amorphous SiO2 network averaging 1/6 OH group per Si atom (model stoichiometry Si36O75H6), one Kr atom, at the top of the barrier for crossing a ring of 12 Si and 12 O at one periodic cell's bottleneck, centred 2.28 Å from the nearest atom of the undisturbed structure, closest gas–glass contact Kr–O 2.83 Å by r²SCAN+rVV10 (remark: the glass is a bond-switching model) → rigid-host harmonic ω_max of the guest 150 cm-1, 2nd highest harmonic frequency of the guest (host atoms fixed) 100 cm-1
amorphous In2O3, O atom (bonded to 4 In; 3.24 Å from the defect) at an O vacancy holding one H (charge +1; as H on metal; the missing O was bonded to 3 In; nearest metals In at 1.9 Å, In at 2.0 Å, In at 2.9 Å, In at 3.6 Å and In at 3.7 Å) by r²SCAN (remark: not checked against measurements; a learned potential made the glass; without the cell's charged background, about 0.2 eV higher per unit of positive charge; with the core hole its sign may differ) → O 1s binding energy shift in the initial-state approximation, relative to the O mean in the pristine film -0.07 eV, initial-state chemical shift of the O 1s XPS binding energy from the same atom's defect-free value 0.11 eV
reaction Ta((CH3)3CN)(N(CH3)2)* → Ta(N(CH3)2)* + (CH3)3CN* on N-terminated ε-TaN(10-11) by optB88-vdW//rev-vdW-DF2 (remark: the same calculation in rev-vdW-DF2 missed its lab check; the saddle has no imaginary mode on a rigid slab) → activation barrier relative to the adsorbed reactant 1.03 eV
Hf0.5Zr0.5O2 with the monoclinic P21/c structure and 6.25% cationic substitution by Ce, lattice-matched to the polar phase's (001) plane under -3% biaxial strain, own minimum-energy orientation, cation disorder from a single Hf15Zr15Ce2O64 SQS by HSE06 on r²SCAN+rVV10 geometries (remark: not checked against measurements) → highest occupied level relative to that of the polar Pca2_1 film, aligned at the anions -0.12 eV, CBM relative to the polar Pca21 film's CBM, anion-aligned 0.07 eV
the gas-phase dissociative ionization e⁻ + SiMe3(OH) → SiMe2(OH)⁺ + CH3 + 2 e⁻ by CCSD(T)//ωB97X-D3(BJ) (remark: not checked against measurements) → E_th (thermochemical, 0 K) 10.17 eV
calcium- and vanadium-codoped wurtzite AlN, with 16.7% and 8.33% of cation sites occupied, respectively, fully relaxed, one Al36Ca8V4N48 SQS, uniform switching through the layered hexagonal (P6_3/mmc) structure by r²SCAN+rVV10 (remark: this method missed its lab check; real films switch at far lower fields) → ideal coercive field from the steepest point of the switching energy profile, forward 27.5 MV/cm, intrinsic coercive field from the maximum slope of the switching path, backward 26.6 MV/cm
amorphous In-Ga-Zn oxide (In:Ga:Zn = 2:1:1), O atom (neighbours Zn at 1.89 Å (which has 4 O), Zn at 1.96 Å (4 O), In at 2.09 Å (5 O), Zn at 2.19 Å (5 O); 2.5 Å from the defect) at an O vacancy (charge +2; the missing O was bonded to 3 In and 1 Zn; nearest metals In at 2.1 Å, In at 2.4 Å, Zn at 2.5 Å, In at 2.8 Å and Zn at 3.1 Å) by r²SCAN (remark: not checked against measurements; a learned potential made the glass; includes a lasting rearrangement of the glass; without the cell's charged background, about 0.2 eV higher per unit of positive charge; with the core hole its sign may differ) → O 1s binding energy shift in the initial-state approximation, relative to the O mean in the pristine film -0.40 eV, initial-state chemical shift of the O 1s XPS binding energy from the same atom's defect-free value -0.45 eV
gas-phase ZnHI fragmenting into ZnI and atomic hydrogen by r²SCAN-D4//ωB97X-D3(BJ) (remark: not checked against measurements) → BDE at 0 K 3.19 eV
amorphous In-Ga oxide (In:Ga = 3:1), O atom (bonded to 4 In; to 3 In without the defect; 3.98 Å from the defect) at an O vacancy (charge +2; the missing O was bonded to 4 In; nearest metals In at 2.0 Å, In at 2.2 Å, In at 2.3 Å, In at 3.0 Å and Ga at 3.2 Å) by LAK on r²SCAN geometries (remark: such values missed their lab check; a learned potential made the glass) → nuclear quadrupole coupling constant C_Q of ¹⁷O 3.43 MHz
(101) face of α-cristobalite (SiO2) bearing 4.9 single silanols (≡Si–OH) per square nanometre, reaction O-TaCl4* + H → O-TaCl3* + HCl (ligand's removal by a hydrogen atom; following O-H* + TaCl5 → O-TaCl4* + HCl; the grafted Ta is bonded to one O and one OH of the surface), simulation box cross-sectional area: 1.63 nm2 by transition-state theory on RPBE//r²SCAN+rVV10 (remark: not checked against measurements) → base-10 logarithm of the forward reaction rate (s⁻¹ per vacant site) for the gaseous reactant at 1 Torr and 100 °C 3.2, base-10 logarithm of the forward reaction rate (s⁻¹ per vacant site) for the gaseous reactant at 1 Torr and 200 °C 3.7, base-10 logarithm of the forward reaction rate (s⁻¹ per vacant site) for the gaseous reactant at 1 Torr and 300 °C 4.0, base-10 logarithm of the forward reaction rate (s⁻¹ per vacant site) for the gaseous reactant at 1 Torr and 400 °C 4.2
amorphous In-Ga-Zn-O (In:Ga:Zn = 5:1:6), In atom (bonded to 6 O; 3.52 Å from the defect) at interstitial H (charge -1; as H on metal; nearest metals In at 1.9 Å, Zn at 1.9 Å, Zn at 3.0 Å, In at 3.1 Å and In at 3.3 Å) by LAK on r²SCAN geometries (remark: such values missed their lab check, which had only other elements; a learned potential made the glass; usually not the lowest form at this charge; the sign means little, as η is near 1) → C_Q(¹¹⁵In) 144 MHz
the aqueous oxidation of the Si-Si bond of SiF3-SiH3 (a cluster model of silicon) by peracetic acid, 3 further explicit waters, etchant at 1 mol/L, multistep oxidation by r²SCAN-D4/SMD//B3LYP-D4 (remark: this method missed its lab check; the change with temperature is unreliable) → log10 of the per-bond transition state theory rate in s⁻¹ at 80 °C in 1 M etchant 7.2
otherwise H-covered 4H-SiC(0001) with bilayer steps, reaction C3H8(g) → CH(CH3)2* + H* (dissociative adsorption; CH(CH3)2 goes to the Si atom and H to the C atom) at an atom of a step's edge and a top atom bonded to it (bare C and bare Si), 2.62 nm² cell by r²SCAN+rVV10 (remark: not checked against measurements) → E_ads of the unreacted molecule (negative = bound) -0.42 eV, overall reaction energy, from the separated reactants to the product -2.71 eV
scission of chemisorbed CCCCC into adsorbed CCC and adsorbed C2 on CsCl-type RuSi(110) with Ru/Si termination by rev-vdW-DF2 (remark: the surface itself rearranges) → C–C separation in the transition state of the bond undergoing scission 2.14 Å, rigid-slab imaginary frequency at the first-order saddle point, given as a positive number 341 cm-1, q_Bader(ads) at the TS -3.65 e, ZPE difference between transition state and initial state -0.04 eV
amorphous In-Ga-Zn-O (In:Ga:Zn = 1:3:2), O atom (bonded to 1 In, 1 Ga and 1 Zn; 3.45 Å from the defect) at interstitial H (charge -1; as H on metal; nearest metals Ga at 1.5 Å, Zn at 2.5 Å, In at 2.5 Å, Ga at 3.0 Å and Zn at 3.4 Å) by r²SCAN (remark: not checked against measurements; a learned potential made the glass; usually not the lowest form at this charge; without the cell's charged background, about 0.2 eV higher per unit of positive charge; with the core hole its sign may differ) → O 1s binding energy shift in the initial-state approximation, relative to the O mean in the pristine film 0.07 eV, initial-state chemical shift of the O 1s XPS binding energy from the same atom's defect-free value -0.06 eV
polar orthorhombic (Pca21) HfO2 with Gd on 6.25% of the cation sites and compensating vacancies on 1.56% of the O sites, (001) film at +2% biaxial strain, one quasi-random Hf30Gd2O63 cell by LDA (remark: not checked against measurements) → lattice parameter a 5.303 Å, b-axis length 5.095 Å, lattice constant c 4.964 Å
WAlB MAB phase, single-crystalline, (001) top surface, I ∥ [100], specularity parameter p = 0 at all surfaces by r²SCAN + a Boltzmann size-effect model (remark: not checked against measurements; its bulk resistivity comes from a calculation that missed its lab check) → electrical resistivity as a 5 nm thin film at 295 K 23.8 μΩ-cm, electrical resistivity as a 10 nm thin film at 295 K 18.2 μΩ-cm, electrical resistivity as a 20 nm thin film at 295 K 15.0 μΩ-cm
Si(111), with one F on each top Si atom, etch step (*Si)3SiF + HCl(g) → (*Si)2SiClF + *SiH (HCl breaking the Si-Si back bond), 1.15 nm² cell by r²SCAN+rVV10 (remark: not checked against measurements) → adsorption energy ΔE_ads of the unreacted species (more negative = more strongly bound) -0.11 eV, energy of the product state with respect to the non-interacting reactants -0.18 eV
Si solute atom at the [001] symmetric tilt Σ5 (310) grain boundary in face-centred cubic Ir, solute replacing Ir at 0.6 Å from the GB plane, coverage of 1 atom per 0.94 nm² by r²SCAN (remark: this method missed its lab check) → impurity segregation energy with respect to the substitutional position in bulk Ir (negative = attractive) -0.60 eV
Si substituting for Ni at the (101) twin boundary in MnP-type NiSi, substituting on the most open Ni site, one antisite atom per 1.01 nm² by r²SCAN (remark: not checked against measurements; the antisite atom relaxes over 1 Å off that site) → energy of the segregated solute minus that of the solute on a substitutional site in bulk NiSi -1.86 eV
OSG (SiCOH) with one methyl group per Si atom (modeled as Si22C22O33H66), one Xe atom, at one supercell's bottleneck, with a closest Xe–H contact of 2.77 Å and its centre 1.92 Å from the nearest atom of the empty host by r²SCAN+rVV10 (remark: not checked against measurements; the glass is a bond-switching model) → bottleneck energy of the easiest permeation path through the glass, relative to the permeant in vacuum 0.96 eV, diffusion activation energy E_D (maximum along the most favourable pathway through the glass, measured from the most stable site) 1.10 eV, zero-point energy correction to the permeation barrier 0.01 eV
elementary step RuOF* → RuO* + F* on B-covered Ru(0001) with 23.6 preadsorbed B atoms per nm², slab area 1.02 × 10⁻¹⁴ cm² per cell by optB88-vdW//rev-vdW-DF2 (remark: the same calculation in rev-vdW-DF2 missed its lab check on clean surfaces' barriers; a pose with a barely broken bond is lower; an adsorbed state may be short-lived; the layer has a lower arrangement that the search missed; the surface itself rearranges; the search may have missed a lower arrangement of the layer; only an estimate, as no saddle converged) → activation barrier relative to the adsorbed reactant 0.04 eV
GB diffusion of Ni in the Σ5 (210)[001] symmetric tilt GB of fcc Al by PBEsol (remark: the same calculation in r2SCAN missed its lab check) → solute segregation energy from the preferred site in bulk aluminum (negative for binding) -0.99 eV
AlN(10-10) fully covered with Al-OH and N-H groups (one OH per top Al, one H per top N), N atom (in C6H18HfN3; bonded to 2 C and Hf; one of 3 alike) of the adsorbed product of the step O-H* + Hf(NMe2)4 → O-Hf(NMe2)3* + HNMe2, surface concentration Γ = 1.08 nm⁻² by PBEsol ΔSCF on r²SCAN+rVV10 geometries (remark: not checked against measurements; the surface is metastable, as it has a lower form; the product may have lower forms) → N 1s BE shift from N attached to 2 C and one Hf in TDMAHf vapor -1.15 eV